Simulation summary

r2SCAN+rVV10 gives Ga2PoSe4 (I4/m) a field gradient Vzz (Se) of -11.1 ×10²¹ V/m² and a field gradient's asymmetry (Se) of 0.31.
r2SCAN+rVV10 gives Ni2CoTe3 (#11) a field gradient Vzz (Co) of 1.70 ×10²¹ V/m², a field gradient's asymmetry (Co) of 0.89, a quadrupole coupling size (Co) of 17.2 MHz and a highest NQR line (Co) of 3.38 MHz.
r2SCAN+rVV10 predicts that C14H11AgN6O3 (#2) has a field gradient Vzz (Ag) of -15.9 ×10²¹ V/m² and a field gradient's asymmetry (Ag) of 0.49.
r2SCAN+U gives CaFeP2O7 (#2) a field gradient Vzz (Ca) of 4.04 ×10²¹ V/m², a field gradient's asymmetry (Ca) of 0.41, a quadrupole coupling size (Ca) of 3.98 MHz, a highest NQR line (Ca) of 0.839 MHz, a field gradient Vzz (Fe) of 15.8 ×10²¹ V/m² and a field gradient's asymmetry (Fe) of 0.57.
r2SCAN predicts that Sc3Hf2TiN6 (#12) has a field gradient Vzz (Hf) of 1.33 ×10²¹ V/m², a field gradient's asymmetry (Hf) of 0.39, a quadrupole coupling size (Hf) of 109 MHz, a highest NQR line (Hf) of 22.9 MHz, a field gradient Vzz (Ti) of -0.64 ×10²¹ V/m² and a field gradient's asymmetry (Ti) of 0.75.
r2SCAN+U+rVV10 gives HgCrBr3 (#148) a field gradient Vzz (Cr) of 0.194 ×10²¹ V/m², a field gradient's asymmetry (Cr) of 0.00, a quadrupole coupling size (Cr) of 0.705 MHz, a highest NQR line (Cr) of 0.352 MHz, a field gradient Vzz (Br) of -28.5 ×10²¹ V/m² and a field gradient's asymmetry (Br) of 0.18.
r2SCAN predicts that RhPd14Cu (#38) has a field gradient Vzz (Rh) of 2.04 ×10²¹ V/m², a field gradient's asymmetry (Rh) of 0.85, a field gradient Vzz (Cu) of 1.72 ×10²¹ V/m², a field gradient's asymmetry (Cu) of 0.25, a quadrupole coupling size (Cu) of 9.17 MHz and a highest NQR line (Cu) of 4.63 MHz.
r2SCAN+U predicts that Na3Cr(BO3)(PO4) (#11) has a field gradient Vzz (Cr) of 2.54 ×10²¹ V/m², a field gradient's asymmetry (Cr) of 0.50, a quadrupole coupling size (Cr) of 9.23 MHz, a highest NQR line (Cr) of 4.80 MHz, a field gradient Vzz (B) of 2.57 ×10²¹ V/m² and a field gradient's asymmetry (B) of 0.36.
r2SCAN predicts that Bi3Mg2Nb3O14 (#166) has a field gradient Vzz (Bi) of 27.1 ×10²¹ V/m², a field gradient's asymmetry (Bi) of 0.93, a quadrupole coupling size (Bi) of 277 MHz, a highest NQR line (Bi) of 42.7 MHz, a field gradient Vzz (Nb) of -10.2 ×10²¹ V/m² and a field gradient's asymmetry (Nb) of 0.89.
r2SCAN+rVV10 predicts that Ta2NiTe6 (#12) has a field gradient Vzz (Ni) of -8.10 ×10²¹ V/m², a field gradient's asymmetry (Ni) of 0.22, a quadrupole coupling size (Ni) of 31.7 MHz, a highest NQR line (Ni) of 16.0 MHz, a field gradient Vzz (Ta) of 7.43 ×10²¹ V/m² and a field gradient's asymmetry (Ta) of 0.28.
r2SCAN predicts that MnPd6Sb2 (C2/m) has a field gradient Vzz (Mn) of 3.74 ×10²¹ V/m², a field gradient's asymmetry (Mn) of 0.53, a quadrupole coupling size (Mn) of 29.8 MHz, a highest NQR line (Mn) of 8.53 MHz, a field gradient Vzz (Sb) of -3.92 ×10²¹ V/m² and a field gradient's asymmetry (Sb) of 0.56.
r2SCAN predicts that indium sulfide (#167) has a field gradient Vzz (In) of 2.76 ×10²¹ V/m², a field gradient's asymmetry (In) of 0.00, a quadrupole coupling size (In) of 51.5 MHz, a highest NQR line (In) of 8.59 MHz, a field gradient Vzz (S) of -5.46 ×10²¹ V/m² and a field gradient's asymmetry (S) of 0.67.
r2SCAN predicts that La2CuAg2 (#38) has a field gradient Vzz (Cu) of 4.74 ×10²¹ V/m², a field gradient's asymmetry (Cu) of 0.76, a quadrupole coupling size (Cu) of 25.2 MHz and a highest NQR line (Cu) of 13.8 MHz.
r2SCAN+U+rVV10 gives BiFe2I8 (Cm) a field gradient Vzz (Bi) of 4.20 ×10²¹ V/m², a field gradient's asymmetry (Bi) of 0.25, a quadrupole coupling size (Bi) of 42.9 MHz and a highest NQR line (Bi) of 7.11 MHz.
r2SCAN+rVV10 predicts that C14H16N2S4 (#15) has a field gradient Vzz (N) of -6.67 ×10²¹ V/m², a field gradient's asymmetry (N) of 0.49, a quadrupole coupling size (N) of 3.30 MHz and a highest NQR line (N) of 2.88 MHz.
r2SCAN+U predicts that AgCuMgF6 (#15) has a field gradient Vzz (Mg) of 0.61 ×10²¹ V/m², a field gradient's asymmetry (Mg) of 0.79, a quadrupole coupling size (Mg) of 2.92 MHz and a highest NQR line (Mg) of 0.798 MHz.
r2SCAN+U predicts that Mn11Fe(PO4)12 (#6) has a field gradient Vzz (Fe) of -7.80 ×10²¹ V/m² and a field gradient's asymmetry (Fe) of 0.97.
r2SCAN+rVV10 predicts that SrLa3Bi4 (P2/c) has a field gradient Vzz (Sr) of 0.23 ×10²¹ V/m², a field gradient's asymmetry (Sr) of 0.11, a quadrupole coupling size (Sr) of 1.73 MHz and a highest NQR line (Sr) of 0.288 MHz.
r2SCAN gives SrThNb2O8 (#82) a field gradient Vzz (Sr) of -2.20 ×10²¹ V/m², a field gradient's asymmetry (Sr) of 0.00, a quadrupole coupling size (Sr) of 16.3 MHz, a highest NQR line (Sr) of 2.71 MHz, a field gradient Vzz (Th) of -12.9 ×10²¹ V/m² and a field gradient's asymmetry (Th) of 0.00.
r2SCAN+rVV10 predicts that MgWO3(TeO3) (#146) has a field gradient Vzz (Te) of -40.5 ×10²¹ V/m² and a field gradient's asymmetry (Te) of 0.00.
r2SCAN gives Ca4MgRh (#15) a field gradient Vzz (Mg) of -0.44 ×10²¹ V/m², a field gradient's asymmetry (Mg) of 0.54, a quadrupole coupling size (Mg) of 2.12 MHz, a highest NQR line (Mg) of 0.606 MHz, a field gradient Vzz (Rh) of -11.4 ×10²¹ V/m² and a field gradient's asymmetry (Rh) of 0.44.
r2SCAN+rVV10 gives Rb2Ra2O3 (#12) a field gradient Vzz (Rb) of -9.35 ×10²¹ V/m², a field gradient's asymmetry (Rb) of 0.16, a quadrupole coupling size (Rb) of 30.2 MHz, a highest NQR line (Rb) of 15.2 MHz, a field gradient Vzz (Ra) of 60.5 ×10²¹ V/m² and a field gradient's asymmetry (Ra) of 0.11.
r2SCAN predicts that YAu2ZnAl (#119) has a field gradient Vzz (Y) of 6.87 ×10²¹ V/m², a field gradient's asymmetry (Y) of 0.00, a field gradient Vzz (Zn) of -2.59 ×10²¹ V/m², a field gradient's asymmetry (Zn) of 0.00, a quadrupole coupling size (Zn) of 7.65 MHz and a highest NQR line (Zn) of 2.29 MHz.
r2SCAN gives Ba5Rh2Au2 (#64) a field gradient Vzz (Rh) of -3.53 ×10²¹ V/m² and a field gradient's asymmetry (Rh) of 0.46.